We ran HSE06 on an O atom (bonded to 1 Al at 1.83 Å and 2 Hf at 2.06 to 2.12 Å; 1.6 Å from the defect's centre; 1.3 Å into the amorphous HfO2 from the interface) at an O vacancy (charge +2; 1.7 Å into the amorphous HfO2 from the interface) in a stack of a-HfO2/a-Al2O3 stack (remark: one small model of the interface; includes a wider rearrangement of the stack) and found that its intrinsic-atomic-orbital (IAO) charge of O (ground state) is -0.79 e. When interstitial As in HfZrO4 (P-1) (an ordered alloy, with the pure elements as reservoirs) is calculated with HSE06 (remark: a lower state may be missing; an unsure finite-size correction; not checked against measurements), the formation energy with Fermi level at valence band top (charge +5) is -6.68 eV. We ran transition-state theory on rev-vdW-DF2//r²SCAN+rVV10 on the reaction Cl* + H* → HCl(g) (recombinative desorption) at the two atoms of one dimer (Ge-Cl and Ge-H) on otherwise uncovered Si0.75Ge0.25(001)-2×1, commensurate with the silicon lattice at −1.0% strain (2.36 nm² surface cell) (remark: r2SCAN+rVV10 missed its lab check on barriers; one random arrangement of the alloy; the products lie above the transition state) and found that its log10 of the rate constant of crossing the barrier in s⁻¹ (400 °C) is 2.9, its log10 of the rate constant of crossing the barrier in s⁻¹ (600 °C) is 5.3, its log10 of the rate constant of crossing the barrier in s⁻¹ (800 °C) is 6.8 and its log10 of the rate constant of crossing the barrier in s⁻¹ (1000 °C) is 7.8. When an O atom (bonded to 1 In and 2 Ga; 2.64 Å from the defect) at an O vacancy holding one H (charge -1; as H on metal; the missing O was bonded to 2 In and 1 Ga; nearest metals Ga at 1.6 Å, In at 2.3 Å, Ga at 3.3 Å, In at 3.6 Å and In at 3.7 Å) in low-density amorphous InGaZnO4 (4.75 g/cm³) is calculated with LAK on r²SCAN geometries (remark: such values missed their lab check; a learned potential made the glass; metals trap two of the electrons, and in HSE06 such forms are almost never as stable as charge +1), the quadrupole coupling C_Q of ¹⁷O is 4.90 MHz. We ran r2SCAN on AlN (wurtzite), Ca content 8.33% and Zr content 8.33% of cation sites ((0001) thin film under -2% biaxial strain, one quasirandom Al40Ca4Zr4N48 supercell) (remark: the same calculation in r2SCAN+rVV10 missed its lab check) and found that its electromechanical coupling kt² is 4.5 %. We ran r²SCAN+rVV10 on polar o-Hf0.5Zr0.5O2 with 3.12% of the cations replaced by Mg and 1.56% of the O sites left vacant as compensation ((111)-oriented film at +1% biaxial strain, single Zr16Hf15MgO63 special quasirandom structure, lowest unconstrained polarization-switching path found for 32 formula units) (remark: the saddle is unconfirmed) and found that its volume per cation site (at the transition state) is 33.62 Å³ and its computed band gap (at the transition state) is 4.6 eV. When ruthenocene on clean Co(0001) (not dissociated, surface concentration 1.19E14 cm-2) is calculated with r²SCAN+rVV10 (remark: at best metastable, as a reacted form is lower in r2SCAN+rVV10), the shortest bond from adsorbate C to surface Co is 2.67 Å. We ran PBEsol on the band of the Si-Si stretch of SiH3 bonded to Si (mixed with the motion of the slab's own bonds; one mode per cell) at the reacting site before the step SiH3* → SiH* + H2(g) (at two bonded surface atoms (Si-SiH3 and Si-H)) on otherwise H-terminated Si(110) (cell area 1.3 nm²) (remark: not checked against measurements; less sure, as it couples to atoms that were held) and found that its infrared intensity (per cell, field normal to the surface) is 0.2 km/mol. We ran r²SCAN+rVV10 on CH4 on (2×1) Si0.5Ge0.5(100) with the dimer dangling bonds saturated by hydrogen, one H per dimer atom (not dissociated, surface concentration 0.82E14 cm-2) (remark: one random arrangement of the alloy) and found that its deformation energy of the surface is 0.00 eV, its deformation energy of the adsorbate is 0.00 eV, its interaction energy of the deformed adsorbate and surface is -0.13 eV, its nonlocal dispersion term of the adsorption energy is -0.10 eV, its zero-point energy change on adsorption is 0.02 eV and its highest harmonic wavenumber of the adsorbate is 3147 cm-1. We ran ωB97X-D3(BJ) on gaseous LuI3⁺ (doublet, cation of: lutetium triiodide) and found that its zero-point energy is 0.047 eV. When wurtzite GaN with Lu on 25% of the cation sites (stress-free, one quasi-random Ga36Lu12N48 cell) is calculated with r²SCAN+rVV10, the density is 7.340 g/cm³, the effective polar phonon frequency (perpendicular to c) is 521 cm-1 and the effective polar phonon frequency (along c) is 462 cm-1. We ran PBE0-D3(BJ)//ωB97X-D3(BJ) on gaseous CMe2 (name: dimethylcarbon) (remark: not checked against measurements) and found that its anion vertical detachment energy is 0.41 eV. We ran scalar-relativistic r²SCAN on an isolated neutral Si–Ta atom pair (lowest-energy state found, separate α and β spatial orbitals) and found that its net number of unpaired spins (0.6 Å apart) is 1, its net number of unpaired spins (0.7 Å apart) is 1, its net number of unpaired spins (0.8 Å apart) is 1, its net number of unpaired spins (0.9 Å apart) is 1, its net number of unpaired spins (1 Å apart) is 3 and its net number of unpaired spins (1.1 Å apart) is 3. When an extra Co atom in fluorosilicate glass (SiOF) with 7% F (charge q = +1, EF − E_VBM = Eg/2, mean of the per-cell minimum-energy sites) is calculated with PBEsol on r²SCAN geometries (remark: not checked against measurements; the glass is a bond-switching model), the solution energy (against bulk Co) is 3.63 eV and the solution energy (against a free Co atom) is -2.19 eV. When an ordered monolayer of the amine C4H11N (R-NH2 → RNH2*, R = butyl) on bare Cu(111) is calculated with BEEF-vdW on rev-vdW-DF2 geometries (remark: not checked against measurements; a small difference, which magnifies errors; at one density or more, not every molecule is bonded to the surface), the reaction energy per added molecule (on going from 4.55 to 5.21 per nm², negative if favourable) is -0.8 eV. We ran HSE06 on r²SCAN geometries on a Ga atom (bonded to 4 O; 3.60 Å from the defect) at an O vacancy (charge +2; the missing O was bonded to 1 In, 1 Ga and 1 Zn; nearest metals Zn at 2.1 Å, Ga at 2.7 Å, In at 2.9 Å, Zn at 3.4 Å and Ga at 3.5 Å) in amorphous 1:2:1 indium-gallium-zinc oxide (remark: such values missed their lab check; a learned potential made the glass; includes a lasting rearrangement of the glass) and found that its quadrupole coupling C_Q of ⁷¹Ga is 23.6 MHz. We ran r²SCAN + Boltzmann transport with a constant mean free path on TiP-type ZrAs (r2SCAN-relaxed structure) (remark: this method missed its lab check) and found that its ordinary weak-field Hall coefficient at 295 K (negative if electron-like) (field along a) is -11.6 ×10⁻¹⁰ m³/C, its ordinary weak-field Hall coefficient at 295 K (negative if electron-like) (field along c) is -6.01 ×10⁻¹⁰ m³/C and its ordinary weak-field Hall coefficient at 295 K (negative if electron-like) (averaged over directions) is -9.73 ×10⁻¹⁰ m³/C. We ran PBEsol ΔSCF on r²SCAN geometries on the complex formed by a N interstitial and an O interstitial in 4H-SiC (4H polytype, charge +1, on the C site with 4 Si at 1.89 Å, atom: N with 2 C at 1.44 to 1.49 Å and 1 Si at 1.63 Å, part of the defect) (remark: such values missed their lab check) and found that its core-level N 1s binding-energy shift (relative to N on C's site at charge +1) is -0.67 eV. When polar orthorhombic (Pca21) Hf0.5Zr0.5O2 with Sb on 12.5% of the cation sites and compensating vacancies on 3.12% of the O sites (stress-free, one quasi-random Hf14Zr14Sb4O62 cell) is calculated with HSE06 (remark: not checked against measurements), the lattice constant a is 5.342 Å, the lattice constant b is 5.078 Å and the lattice constant c is 5.108 Å. We ran optB88-vdW on rev-vdW-DF2 geometries on an ordered monolayer of the phosphonic acid C10H6F17O3P (R-PO(OH)2 → RPO3H* + H*, R = 1H,1H,2H,2H-perfluorodecyl, H* on a surface anion) on adsorbate-free Cu2O(111) (remark: this kind of calculation missed its lab check; a non-stoichiometric surface may be more stable; at one density or more, includes a rearrangement of the surface; at one density or more, a proton has passed between the heads, so the equation gives their average form; at one density or more, protons moved, so the layer isn't quite the equation's product) and found that its packing density with the lowest energy per molecule (out of 1.61, 2.15 and 3.23) is 3.23 molecules/nm². We ran r²SCAN-D4/SMD//B3LYP-D4 on the cleavage of the Si–N bond of the silicon nitride cluster model Si(NH2)2F-NHSiH3 by H2SO4 in aqueous solution (3 extra explicit H2O, [preassociated etchant] = 1 M, associative mechanism) (remark: this method missed its lab check) and found that its Gibbs energy of the fourth intermediate relative to the separated reactants (adduct, 25 °C) is -70.9 kJ/mol, its Gibbs energy of the fifth intermediate relative to the separated reactants (adduct, 25 °C) is -83.6 kJ/mol, its Gibbs energy of the sixth transition state relative to the separated reactants (3 H transfers, 25 °C) is -69.6 kJ/mol, its Gibbs energy of the sixth intermediate relative to the separated reactants (adduct, 25 °C) is -116.9 kJ/mol, its Gibbs energy of the seventh transition state relative to the separated reactants (Si-N breaks, 25 °C) is -83.0 kJ/mol and its Gibbs energy of the product complex relative to the separated reactants (25 °C) is -107.7 kJ/mol. We ran r2SCAN on the Hf solute–vacancy exchange jump into a neighboring Al site of cubic Al (Fm-3m) (d = 2.83 Å, Δ(x, y, z) = (0, 0.5, 0.5) in fractional coordinates) (remark: not checked against measurements) and found that its energy barrier is 1.20 eV. We ran r2SCAN on an In atom (neighbours O at 2.10, 2.17, 2.23, 2.25, 2.33 and 2.33 Å; nearest metal Zn at 3.27 Å; 5.01 Å from the defect) at an O vacancy (charge +1; the missing O was bonded to 2 Ga and 1 Zn; nearest metals Ga at 1.7 Å, Ga at 1.7 Å, Zn at 2.6 Å, Ga at 3.3 Å and Zn at 3.5 Å) in amorphous 1:3:2 indium-gallium-zinc oxide (remark: not checked against measurements; a learned potential made the glass; this method's Ga and In couplings were 30 to 70% too small in two measured radicals; the isotropic part lacks core polarization; this form is never the stable one in HSE06) and found that its isotropic ¹¹⁵In hyperfine coupling is 93.6 MHz, its principal ¹¹⁵In hyperfine value (smallest in size) is 91.1 MHz, its principal ¹¹⁵In hyperfine value (middle in size) is 91.5 MHz and its principal ¹¹⁵In hyperfine value (largest in size) is 98.3 MHz. We ran r2SCAN on an Rh atom occupying an Ta site in amorphous Ir45Ta55 (averaged over the different sites) (remark: not checked against measurements; a learned potential made the glass; only 2 sites gave a value) and found that its substitution energy (against bulk Rh and bulk Ta) is -0.39 eV.